| Formula | Space group | System | Functional | Remark | Result |
|---|---|---|---|---|---|
| MgO | - | point defect Ce_Mg, N_defect = 1e20 cm^-3, charge state +2, free-carrier scattering omitted | r2SCAN + T-matrix and Boltzmann transport | this method missed its lab check on dopants that give free carriers; the defect's scattering is probably a little low | avg. phonon-defect scattering rate (ΔIFC only, f = 2 THz) 0.33 ns⁻¹; avg. phonon-defect scattering rate (ΔIFC only, f = 3 THz) 2.1 ns⁻¹; avg. phonon-defect scattering rate (ΔIFC only, f = 4 THz) 7.4 ns⁻¹; avg. phonon-defect scattering rate (ΔIFC only, f = 6 THz) 62 ns⁻¹; avg. phonon-defect scattering rate (ΔIFC only, f = 8 THz) 160 ns⁻¹; avg. phonon-defect scattering rate (ΔIFC only, f = 12 THz) 230 ns⁻¹ |
| C | Fd-3m | point defect I_C, N_defect = 1e20 cm^-3, charge state +1, free-carrier scattering omitted | HSE06 (partly with r2SCAN force constants) + T-matrix and Boltzmann transport | the same calculation in r2SCAN missed its lab check on dopants that give free carriers; from a small supercell, whose images affect the defect strongly; the force constants are rough | avg. phonon-defect scattering rate (ΔIFC only, f = 4 THz) 2.5 ns⁻¹; avg. phonon-defect scattering rate (ΔIFC only, f = 6 THz) 18 ns⁻¹; avg. phonon-defect scattering rate (ΔIFC only, f = 8 THz) 110 ns⁻¹; avg. phonon-defect scattering rate (ΔIFC only, f = 12 THz) 260 ns⁻¹; avg. phonon-defect scattering rate (ΔIFC only, f = 16 THz) 140 ns⁻¹; avg. phonon-defect scattering rate (ΔIFC only, f = 24 THz) 140 ns⁻¹ |
| GaP | - | point defect As_Ga, N_defect = 1e20 cm^-3, charge state +2, free-carrier scattering omitted | PBEsol (partly with r2SCAN force constants) + T-matrix and Boltzmann transport | the same calculation in r2SCAN missed its lab check on dopants that give free carriers; the defect's scattering is probably a little low | avg. phonon-defect scattering rate (ΔIFC only, f = 0.5 THz) 0.0017 ns⁻¹; avg. phonon-defect scattering rate (ΔIFC only, f = 1 THz) 0.031 ns⁻¹; avg. phonon-defect scattering rate (ΔIFC only, f = 1.5 THz) 0.18 ns⁻¹; avg. phonon-defect scattering rate (ΔIFC only, f = 2 THz) 1.8 ns⁻¹; avg. phonon-defect scattering rate (ΔIFC only, f = 3 THz) 41 ns⁻¹ |
| ZnInGaO4 | R3m | point defect W_Ga, ordered model, q = +3, n_def = 1×10²⁰ cm⁻³, without phonon-carrier scattering | r2SCAN + T-matrix and Boltzmann transport | this method missed its lab check on dopants that give free carriers; the defect's scattering is probably a little low; the real, disordered material conducts heat much less well | avg. phonon-defect scattering rate (ΔIFC only, f = 0.5 THz) 0.025 ns⁻¹; avg. phonon-defect scattering rate (ΔIFC only, f = 1 THz) 0.35 ns⁻¹; avg. phonon-defect scattering rate (ΔIFC only, f = 1.5 THz) 1.8 ns⁻¹; avg. phonon-defect scattering rate (ΔIFC only, f = 2 THz) 8.2 ns⁻¹; avg. phonon-defect scattering rate (ΔIFC only, f = 3 THz) 71 ns⁻¹; avg. phonon-defect scattering rate (ΔIFC only, f = 4 THz) 90 ns⁻¹ |
| 4H-SiC | - | point defect Er_Si, 4H polytype, quasicubic silicon site, -1 charge state, defect density 1 × 10²⁰ cm⁻³, without phonon-electron scattering | PBEsol (partly with r2SCAN force constants) + T-matrix and Boltzmann transport | the same calculation in r2SCAN missed its lab check on dopants that give free carriers; the defect's scattering is probably a little low; from a small supercell, whose images affect the defect strongly | avg. phonon-defect scattering rate (ΔIFC only, f = 2 THz) 0.53 ns⁻¹; avg. phonon-defect scattering rate (ΔIFC only, f = 3 THz) 3.5 ns⁻¹; avg. phonon-defect scattering rate (ΔIFC only, f = 4 THz) 20 ns⁻¹; avg. phonon-defect scattering rate (ΔIFC only, f = 6 THz) 300 ns⁻¹; avg. phonon-defect scattering rate (ΔIFC only, f = 8 THz) 110 ns⁻¹; avg. phonon-defect scattering rate (ΔIFC only, f = 12 THz) 44 ns⁻¹ |
| monoclinic HfO2 | P2_1/c | point defect Fe_i, 1 × 10^20 defects per cm^3, each with charge +3 and 3 unpaired electrons, no phonon scattering by free carriers | HSE06 (partly with r2SCAN force constants) + T-matrix and Boltzmann transport | the same calculation in r2SCAN missed its lab check on dopants that give free carriers; the defect's scattering is probably a little low; leaves out scattering by the defect's spin or reorientation; the host's anharmonic force constants fit less well than usual | avg. phonon-defect scattering rate (ΔIFC only, f = 1.5 THz) 6.3 ns⁻¹; avg. phonon-defect scattering rate (ΔIFC only, f = 2 THz) 20 ns⁻¹; avg. phonon-defect scattering rate (ΔIFC only, f = 3 THz) 69 ns⁻¹; avg. phonon-defect scattering rate (ΔIFC only, f = 4 THz) 100 ns⁻¹; avg. phonon-defect scattering rate (ΔIFC only, f = 6 THz) 130 ns⁻¹; avg. phonon-defect scattering rate (ΔIFC only, f = 8 THz) 110 ns⁻¹ |
| alpha-Al2O3 | R-3c | point defect N_O, N_defect = 1e20 cm^-3, charge state -1, free-carrier scattering omitted | r2SCAN + T-matrix and Boltzmann transport | this method missed its lab check on dopants that give free carriers; the defect's scattering is probably a little low | avg. phonon-defect scattering rate (ΔIFC only, f = 2 THz) 0.023 ns⁻¹; avg. phonon-defect scattering rate (ΔIFC only, f = 3 THz) 0.13 ns⁻¹; avg. phonon-defect scattering rate (ΔIFC only, f = 4 THz) 0.52 ns⁻¹; avg. phonon-defect scattering rate (ΔIFC only, f = 6 THz) 5.8 ns⁻¹; avg. phonon-defect scattering rate (ΔIFC only, f = 8 THz) 26 ns⁻¹; avg. phonon-defect scattering rate (ΔIFC only, f = 12 THz) 72 ns⁻¹ |
| Si | - | point defect Rh_Si, N_defect = 1e20 cm^-3, charge state +1, free-carrier scattering omitted | HSE06 (partly with r2SCAN force constants) + T-matrix and Boltzmann transport | the same calculation in r2SCAN missed its lab check on dopants that give free carriers; from a small supercell, whose images affect the defect strongly | avg. phonon-defect scattering rate (ΔIFC only, f = 1 THz) 0.040 ns⁻¹; avg. phonon-defect scattering rate (ΔIFC only, f = 1.5 THz) 0.20 ns⁻¹; avg. phonon-defect scattering rate (ΔIFC only, f = 2 THz) 0.61 ns⁻¹; avg. phonon-defect scattering rate (ΔIFC only, f = 3 THz) 7.9 ns⁻¹; avg. phonon-defect scattering rate (ΔIFC only, f = 4 THz) 110 ns⁻¹; avg. phonon-defect scattering rate (ΔIFC only, f = 6 THz) 84 ns⁻¹ |
| AlN | - | point defect Hf_Al, N_defect = 1e20 cm^-3, charge state +1, free-carrier scattering omitted | r2SCAN + T-matrix and Boltzmann transport | this method missed its lab check on dopants that give free carriers; the defect's scattering is probably a little low | avg. phonon-defect scattering rate (ΔIFC only, f = 2 THz) 0.39 ns⁻¹; avg. phonon-defect scattering rate (ΔIFC only, f = 3 THz) 2.3 ns⁻¹; avg. phonon-defect scattering rate (ΔIFC only, f = 4 THz) 8.9 ns⁻¹; avg. phonon-defect scattering rate (ΔIFC only, f = 6 THz) 75 ns⁻¹; avg. phonon-defect scattering rate (ΔIFC only, f = 8 THz) 55 ns⁻¹; avg. phonon-defect scattering rate (ΔIFC only, f = 12 THz) 23 ns⁻¹ |
| Ge | - | point defect Mg_Ge, N_defect = 1e20 cm^-3, charge state -2, free-carrier scattering omitted | HSE06 (partly with r2SCAN force constants) + T-matrix and Boltzmann transport | the same calculation in r2SCAN missed its lab check on dopants that give free carriers | avg. phonon-defect scattering rate (ΔIFC only, f = 0.5 THz) 0.086 ns⁻¹; avg. phonon-defect scattering rate (ΔIFC only, f = 1 THz) 1.8 ns⁻¹; avg. phonon-defect scattering rate (ΔIFC only, f = 1.5 THz) 23 ns⁻¹; avg. phonon-defect scattering rate (ΔIFC only, f = 2 THz) 170 ns⁻¹; avg. phonon-defect scattering rate (ΔIFC only, f = 3 THz) 68 ns⁻¹; avg. phonon-defect scattering rate (ΔIFC only, f = 4 THz) 14 ns⁻¹ |
| ZnO | - | point defect Na_Zn, N_defect = 1e20 cm^-3, charge state -1, free-carrier scattering omitted | r2SCAN + T-matrix and Boltzmann transport | this method missed its lab check on dopants that give free carriers; the defect's scattering is probably a little low; the longest shear waves are probably too slow | avg. phonon-defect scattering rate (ΔIFC only, f = 0.5 THz) 0.036 ns⁻¹; avg. phonon-defect scattering rate (ΔIFC only, f = 1 THz) 0.44 ns⁻¹ |
| bixbyite In2O3 | Ia-3 | point defect C_O, charge state -1, 1 unpaired electron, free-carrier scattering neglected, defect concentration 1 × 10²⁰ cm⁻³ | HSE06 (partly with r2SCAN force constants) + T-matrix and Boltzmann transport | the same calculation in r2SCAN missed its lab check on dopants that give free carriers; the defect's scattering is probably a little low; leaves out scattering by the defect's spin or reorientation; the change in the bonds probably reaches beyond the atoms calculated | avg. phonon-defect scattering rate (ΔIFC only, f = 0.5 THz) 0.028 ns⁻¹; avg. phonon-defect scattering rate (ΔIFC only, f = 1 THz) 0.44 ns⁻¹; avg. phonon-defect scattering rate (ΔIFC only, f = 1.5 THz) 2.4 ns⁻¹; avg. phonon-defect scattering rate (ΔIFC only, f = 2 THz) 9.0 ns⁻¹; avg. phonon-defect scattering rate (ΔIFC only, f = 3 THz) 42 ns⁻¹; avg. phonon-defect scattering rate (ΔIFC only, f = 4 THz) 44 ns⁻¹ |
| beta-Ga2O3 | C2/m | point defect Y_Ga, 1 × 10²⁰ charge-neutral defects per cm³ on octahedral gallium sites | PBEsol (partly with r2SCAN force constants) + T-matrix and Boltzmann transport | the same calculation in r2SCAN missed its lab check | avg. phonon-defect scattering rate (ΔIFC only, f = 1.5 THz) 2.8 ns⁻¹; avg. phonon-defect scattering rate (ΔIFC only, f = 2 THz) 20 ns⁻¹; avg. phonon-defect scattering rate (ΔIFC only, f = 3 THz) 65 ns⁻¹; avg. phonon-defect scattering rate (ΔIFC only, f = 4 THz) 57 ns⁻¹; avg. phonon-defect scattering rate (ΔIFC only, f = 6 THz) 42 ns⁻¹ |
| GaAs | - | point defect Zn_Ga, N_defect = 1e20 cm^-3, charge state -1, free-carrier scattering omitted | r2SCAN + T-matrix and Boltzmann transport | this method missed its lab check on dopants that give free carriers; the defect's scattering is probably a little low; the change in the bonds probably reaches beyond the atoms calculated | avg. phonon-defect scattering rate (ΔIFC only, f = 0.5 THz) 0.0030 ns⁻¹; avg. phonon-defect scattering rate (ΔIFC only, f = 1 THz) 0.058 ns⁻¹; avg. phonon-defect scattering rate (ΔIFC only, f = 1.5 THz) 0.57 ns⁻¹; avg. phonon-defect scattering rate (ΔIFC only, f = 2 THz) 5.9 ns⁻¹; avg. phonon-defect scattering rate (ΔIFC only, f = 3 THz) 12 ns⁻¹; avg. phonon-defect scattering rate (ΔIFC only, f = 4 THz) 0.57 ns⁻¹ |
| cubic BAs | - | point defect C_B, charge-neutral paramagnetic centers with 1 unpaired electron, N_def = 1×10^20 cm^-3 | HSE06 (partly with r2SCAN force constants) + T-matrix and Boltzmann transport | the same calculation in r2SCAN missed its lab check; leaves out scattering by the defect's spin or reorientation; rough, as its electronic state depends on the k-points; the force constants are rough | avg. phonon-defect scattering rate (ΔIFC only, f = 1.5 THz) 0.12 ns⁻¹; avg. phonon-defect scattering rate (ΔIFC only, f = 2 THz) 0.41 ns⁻¹; avg. phonon-defect scattering rate (ΔIFC only, f = 3 THz) 2.7 ns⁻¹; avg. phonon-defect scattering rate (ΔIFC only, f = 4 THz) 14 ns⁻¹; avg. phonon-defect scattering rate (ΔIFC only, f = 6 THz) 33 ns⁻¹; avg. phonon-defect scattering rate (ΔIFC only, f = 8 THz) 32 ns⁻¹ |
| zinc blende GeSi | - | vanadium incorporated on the Si sublattice, ordered model, q = -1, spin moment 2 μ_B, without phonon-carrier scattering, n_def = 1×10²⁰ cm⁻³ | r2SCAN + T-matrix and Boltzmann transport | this method missed its lab check on dopants that give free carriers; leaves out scattering by the defect's spin or reorientation; the real, disordered material conducts heat much less well | avg. phonon-defect scattering rate (ΔIFC only, f = 0.5 THz) 0.025 ns⁻¹; avg. phonon-defect scattering rate (ΔIFC only, f = 1 THz) 0.44 ns⁻¹; avg. phonon-defect scattering rate (ΔIFC only, f = 1.5 THz) 2.9 ns⁻¹; avg. phonon-defect scattering rate (ΔIFC only, f = 2 THz) 16 ns⁻¹; avg. phonon-defect scattering rate (ΔIFC only, f = 3 THz) 130 ns⁻¹; avg. phonon-defect scattering rate (ΔIFC only, f = 4 THz) 66 ns⁻¹ |